DFT results

When the reaction In-O-H* + SiMe3(NMe2) → In-O-SiMe3* + HNMe2 (next cycle's ligand exchange; following O-H* + InMe3 → O-InMe2* + CH4 and then O-InMe2* + H2O → O-InMe(OH)* + CH4 and then O-InMe(OH)* + H2O → O-In(OH)2* + CH4; the grafted In is bonded to one O and one OH of the surface) on α-cristobalite SiO2(101) at a hydroxyl coverage of 4.9 nm⁻² (one OH per silanol Si) (1.63 nm² cell) is calculated with HSE06-D3(BJ)//r2SCAN+rVV10 (remark: the starting surface has a lower form), the calculated gap of the thin slab with its surface states (before the step) is 6.17 eV, the highest occupied level of the slab (before the step, relative to vacuum) is -8.52 eV, the lowest unoccupied level of the slab (before the step, relative to vacuum) is -2.35 eV, the calculated gap of the thin slab with its surface states (after the step, with any gaseous product gone) is 5.66 eV, the highest occupied level of the slab (after the step, with any gaseous product gone, relative to vacuum) is -7.66 eV and the lowest unoccupied level of the slab (after the step, with any gaseous product gone, relative to vacuum) is -2.01 eV.